DFT results

[DFT (PBEsol)] Pb4SnS2Se3 [R-3m, rhombohedral], (11-20) surface plane, 4.2 Å thick layer: valence band maximum below the vacuum level = 4.6 eV
[PBE0-1/3] Pb2Sn2SeS2Te [Amm2, orthorhombic]: calculated energy gap = 1.3 eV